DFT results

Calculations on In on Ti's site in anatase TiO2 (I41/amd) with HSE06 hybrid DFT yield a distance from the In atom to its nearest neighbour, O (charge +2) of 2.04 Å, a displacement of the In atom from the lattice site (charge +2) of 0.09 Å, a distance from the In atom to its nearest neighbour, O (charge +1) of 2.05 Å, a displacement of the In atom from the lattice site (charge +1) of 0.12 Å, a distance from the In atom to its nearest neighbour, O (charge -1) of 2.07 Å and a displacement of the In atom from the lattice site (charge -1) of 0.00 Å.